According to PBEsol, the point defect Bi<sub>Hf</sub> (site 2 of 2) in Hf<sub>3</sub>BaN<sub>4</sub> (P6<sub>3</sub>/mmc) (sublattice concentration 1/18) has a ΔE<sub>sub</sub> of 6.2 eV. At the r2SCAN level, Al<sub>4</sub>Sb<sub>3</sub>P (P-43m) (remark: doubtful) shows an average electronic part of the relative permittivity of 9.635 and a direction-averaged n(0) of 3.104. At the SevenNet-l3i5 (machine-learned potential) level, the (100) surface plane of Pd<sub>7</sub>Mo (I4/mmm) (3.9 Å slab) shows a surface energy per unit area of 1.4 J/m2. At the r2SCAN level, Si substituting for As (site 1 of 3) in Al7P4As3 (Cm) (1 in 6) shows a cell parameter a of 17.30 angstrom, a b lattice parameter of 3.900 angstrom, a lattice parameter c of 9.664 angstrom, a ⟨d⟩ from the doped site to its 4 NNs of 2.444 angstrom and a volumetric strain based on volume per atom of 0.221 %. At the EV93 level, the (010) surface of ScO2 (C2/m) (10.1 Å film) shows an electron affinity χ of 1.6 eV. According to PET-MAD-S 1.6 (machine-learned potential), HgInAu<sub>5</sub>AgMg<sub>4</sub> (P2/m) has a Voigt–Reuss–Hill shear modulus of 20.26 GPa, a polycrystalline Young's modulus (Hill) of 56.04 GPa, a highest Γ-point phonon frequency of the simulation cell of 257.5 1/cm, an enthalpy of mixing ΔH<sub>mix</sub> from the P2/m end members Mg<sub>4</sub>Ag<sub>6</sub>InHg and Mg<sub>4</sub>Au<sub>6</sub>InHg of -18.29 meV/atom, a ν (Hill average) of 0.383 and a polycrystalline longitudinal sound velocity of 3.072 km s⁻¹. According to PET-OMAD-S (machine-learned potential), the (11-20) surface plane of WNbTa<sub>2</sub>C<sub>4</sub> (R3m) (6.2 Å slab) has a surface energy per unit area of 3.1 J/m2. At the PBEsol level, a vanadium substitutional on Ti in ZnPd<sub>2</sub>Ti (I4/mmm) (sublattice concentration 1/8) (remark: doubtful: the average over energy may be far from the value at the Fermi level itself, and can even change the other way) shows an electronic DOS in a window of about ±0.4 eV centered on the Fermi energy of 0.696 states/eV per atom. At the LDA level, the neutral point defect In<sub>Ag</sub> (11-fold site) in In<sub>3</sub>Ag<sub>3</sub>Ni<sub>4</sub> (P-3m1) (30-atom host supercell) shows an electronic DOS in a window of about ±0.4 eV centered on the Fermi energy of 0.585 states/eV per atom. At the PBEsol level, NiRu<sub>2</sub>Mo (Imm2) shows an average volume per atom of 13 Å3/atom. According to r2SCAN+SOC, Al<sub>2</sub>AgMn (P4/mmm) has a net magnetic moment μ of 0.7 μB/atom. According to HISS, a sheet of GeO (Pmn21) (4 layers) has an electron affinity χ of 3.3 eV. According to PET-MAD-S 1.6 (machine-learned potential), the neutral point defect v<sub>Ca</sub> in GaCa<sub>4</sub>Sb (P4/mmm) (24-atom supercell, elemental reference states) has an energy of formation of 1.8 eV. At the r2SCAN level, Co<sub>3</sub>ZrSc<sub>2</sub> (P4/mmm) shows an electronic DOS in a window of about ±0.4 eV centered on the Fermi energy of 0.405 states/eV per atom, a spin polarisation of the electronic states near the Fermi level of 36.29 %, a Voigt–Reuss–Hill shear modulus of 67.68 GPa, a polycrystalline Young's modulus (Hill) of 169.1 GPa, an elastic constant C<sub>11</sub> of 213.8 GPa and an elastic constant C<sub>12</sub> of 65.96 GPa. At the revM06 level, Ge2Si (Cm) shows a calculated widest band gap in the vicinity of the Fermi level of 2.076 eV and a calculated energy gap between occupied and unoccupied states of 2.076 eV. At the r2SCAN level, Fe<sub>7</sub>Hf<sub>2</sub> (C2/m) shows an electronic DOS in a window of about ±0.4 eV centered on the Fermi energy of 0.584 states/eV per atom, a spin polarisation of the electronic states near the Fermi level of -23.35 % and a largest on-site spin moment of 2.722 μB. At the r2SCAN+rVV10 level, SrPb<sub>2</sub>BaO<sub>4</sub> (Cmmm) shows a calculated energy band gap of 0.6 eV. At the r2SCAN+rVV10 level, the point defect Nb<sub>V</sub> in VBa<sub>2</sub>S<sub>4</sub> (I4/mmm) (sublattice concentration 1/5) (remark: doubtful: it includes the strain energy of another functional's geometry) shows a ΔE<sub>sub</sub> of -1.4 eV. According to WC, Cu<sub>3</sub>MnO<sub>4</sub> (Fmmm) has a net magnetic moment μ of 0.4 μB/atom. At the HSE06+D3(BJ) level, a two-dimensional crystal of As<sub>3</sub>Se<sub>4</sub> (R-3m) (number of layers: 2) shows a work function Φ of 4.4 eV. According to r2SCAN+SOC, the (110) surface plane of AlInPd<sub>2</sub> (P4/mmm) (17.3 Å slab) has a work function Φ of 4.6 eV. According to r2SCAN, Cu<sub>6</sub>Ni<sub>6</sub>Mn<sub>3</sub>Sc (R3) has an electronic DOS in a window of about ±0.4 eV centered on the Fermi energy of 0.532 states/eV per atom, a spin polarisation of the electronic states near the Fermi level of -16.97 %, a largest on-site spin moment of 3.911 μB and an enthalpy of mixing ΔH<sub>mix</sub> from the R32 end members Sc<sub>2</sub>Ni<sub>3</sub>Cu<sub>3</sub> and Mn<sub>2</sub>Ni<sub>3</sub>Cu<sub>3</sub> of 0.046 meV/atom. According to TM, Ca<sub>4</sub>Zn<sub>2</sub>N<sub>2</sub>BiSb (I4/mmm) has a formation enthalpy of -0.7 eV/atom. At the mTASK level, Ca4AuZn (P4/mmm) shows a calculated energy band gap of 0.0 eV.